First-principles data

| Formula | Space group | Case | Theory | Remark | Result | experiment |
|---|---|---|---|---|---|---|
| Se | P3121 | S substituting for Se, 1 in 27 | PET-OMat-S+D3(BJ) (machine-learned potential) | - | ΔE_sub 0.0 eV | - |
| Si3Ge5 | P-43m | neutral Si interstitial, 32-atom cell, Si-rich | DFT-r2SCAN | - | E_form 4.6 eV | - |
| trigonal Hf₃S₈Zr | P3̄m1, #164 | neutral vacancy on the S sublattice (V_S) (site 1 of 4), 36 atoms per supercell | DFT-PBE | - | theoretical occupied-unoccupied gap 0.000 eV | - |
| Ge5SiN8 | Pm | In substituting for Ge (site 3 of 5), 10% In | HSE06+D3(BJ) | - | theoretical widest DOS gap near the Fermi level EF 2.294 eV; theoretical occupied-unoccupied gap 0.685 eV; total spin magnetic moment of the cell 1 μ_B; maximum atom-resolved spin moment 0.512 μ_B | - |
| InGaS2 | P3m1 | sheet, 2 layers | PET-MAD-S 1.6+D3(BJ) (machine-learned potential) | - | cleavage energy 0.3 J m-2 | - |
| monoclinic GePd₂Pt₂Si₃ | Pm, #6 | - | DFT (LDA) | - | average volume per atom 15 Å^3/atom | - |
| orthorhombic F₄InLi | Pbcn, #60 | (010) slab, 11.7 Å thick layer | DFT-PBEsol | - | mean nearest-neighbour (NN) spacing 1.958 Å; slab thickness d between the centres of the outermost atoms 10.47 Å; separation of the closest pair of atoms 1.883 Å | - |
| trigonal GaIn₃Te₄ | P3m1, #156 | Pb replacing In (Pb_In) (site 2 of 3), sublattice concentration 1/12 | PBE+D3(BJ) | - | a-axis lattice constant 4.259 Å; lattice constant c 17.53 Å; doped-site bond distance d_avg, averaged over the 4 nearest neighbours 2.990 Å; relative variation of the volume per atom 0.566 % | - |
| trigonal BiO₆SbSr | P312, #149 | - | HSE06@PBE | - | theoretical energy band gap 3.3 eV | - |
| monoclinic S₈Sn₂TiZr | C2/m, #12 | - | HSEsol | - | theoretical energy band gap 0.8 eV | - |
| rhombohedral AsCdPSn | R3m, #160 | (112̄0) slab, 6.4 Å thick layer | DFT (LDA) | doubtful | D(E) averaged from about 0.2 eV below to about 0.2 eV above EF 0.250 states/eV per atom | - |
| tetragonal La₂NiS₄ | I4/mmm, #139 | (100) slab, 9.4 Å thick layer | PW91 | - | net magnetization 0.2 Bohr magnetons per atom | - |
| monoclinic C₅W₆ | C2/m, #12 | - | DFT (LDA) | - | D(E) averaged from about 0.4 eV below to about 0.4 eV above EF 0.339 states/eV per atom | - |
| rhombohedral InPbTe₂ | R3̄m, #166 | - | DFT (LDA) | - | D(E) averaged from about 0.4 eV below to about 0.4 eV above EF 0.403 states/eV per atom | - |
| RhPt | P4/mmm | (110) surface, 11.6 Å film | RPBE | doubtful: it includes the strain energy of another functional's geometry | surface energy σ 1.8 J m-2 | - |
| monoclinic Se₃Zr | P2₁/m, #11 | 2D form, 2 layers thick | DFT (LDA) | - | work function φ 5.4 eV | - |
| tetragonal GePbSi₁₄ | P4̄2m, #111 | neutral Li in an interstitial position (Liᵢ), 32 atoms per supercell | DFT-PBEsol | - | theoretical occupied-unoccupied gap 0.000 eV | - |
| rhombohedral CNTaZr | R3m, #160 | (112̄0) slab, 6.4 Å thick layer | DFT-PBE | - | D(E) averaged from about 0.2 eV below to about 0.2 eV above EF 0.435 states/eV per atom | - |
| 4H-SZn | - | (101̄0) slab, 10.0 Å thick layer | PBEsol+D3 | - | theoretical energy band gap 1.9 eV | bulk SZn (4H, P63mc): band gap 3.85 eV |
| rhombohedral C₂ScV | R3̄m, #166 | (112̄0) slab, 6.1 Å thick layer | DFT-PBE | - | work function φ 3.3 eV | - |
| tetragonal HfN₂Zr | P4/mmm, #123 | neutral Hf antisite on the Zr site (Hf_Zr), 32 atoms per supercell | DFT (LDA) | - | D(E) averaged from about 0.4 eV below to about 0.4 eV above EF 0.291 states/eV per atom | - |
| rhombohedral BiNa₂O₆Sb | R3, #146 | Cd replacing Na (Cd_Na) (site 2 of 2), sublattice concentration 1/8 | DFT-PBE | - | a-axis lattice constant 5.575 Å; lattice constant c 16.01 Å; doped-site bond distance d_avg, averaged over the 6 nearest neighbours 2.427 Å; relative variation of the volume per atom 0.011 % | - |
| hexagonal NbTi₅ | P6/mmm, #191 | Hf replacing Ti (Hf_Ti) (14-fold site), sublattice concentration 1/30 | r2SCAN+SOC | - | D(E) averaged from about 0.4 eV below to about 0.4 eV above EF 1.139 states/eV per atom | - |
| tetragonal GeO₄Sn | I4̄m2, #119 | - | DFT-PBEsol | doubtful | static dielectric constant 14 | - |
| tetragonal AgO | P4₂/mmc, #131 | neutral H in an interstitial position (Hᵢ), 32 atoms per supercell | DFT-PBEsol | - | D(E) averaged from about 0.4 eV below to about 0.4 eV above EF 0.473 states/eV per atom | - |
| Bi3SbSe3Te3 | P1 | Sn substituting for Bi (site 1 of 3), 1 in 9 | DFT (LDA) | doubtful: it includes the strain energy of another functional's geometry | ΔE_sub 0.1 eV | - |
| rhombohedral Mg₄SSe₃ | R3m, #160 | (112̄0) slab, 6.2 Å thick layer | DFT-HSE06 | - | ionization potential (IP) 6.6 eV | - |
| hexagonal Cl₃Gd | P6₃/m, #176 | Sr replacing Gd (Sr_Gd), dopant: Sr, 16.7% | DFT (LDA) | doubtful | total spin magnetic moment of the cell 34.46 μ_B; maximum atom-resolved spin moment 6.930 μ_B | - |
| rhombohedral Cd₃S₃Se₂Zn₂ | R3m, #160 | - | PBE+U | - | average electron effective mass 0.12 m₀ | - |
| Zn3Pb | Pm-3m | - | DFT-PBE | - | θD from elastic constants 104.0 K | - |
| tetragonal Ag₃Na₅O₄ | I4/mmm, #139 | neutral vacancy on the Na sublattice (V_Na) (10-fold site), 24-atom host supercell, chemical potentials taken from the elemental phases | DFT-PBE | - | E_form 1.9 eV | - |
| In2Al2As3Sb | R3m | Sn substituting for Sb, 1 in 4 | MACE-MPA-0 (machine-learned potential) | - | ΔE_sub 0.6 eV | - |